At the HSE06@PBE level, ordered Hf$_{0.75}$Zr$_{0.25}$O$_2$ (space group P-42m) (biaxial ε$_∥$ = -1%, (001) plane) shows a calculated smallest valence-to-conduction band gap at the same k-point of 6.552 eV.
At the r²SCAN level, Pb2HfTiO6 (space group Fm-3m) (+1.2% uniaxial strain along [110]) shows an E$_{strain}$ of 1.002 meV atom⁻¹ and an applied uniaxial stress (σ > 0 for tension) of 2.272 GPa.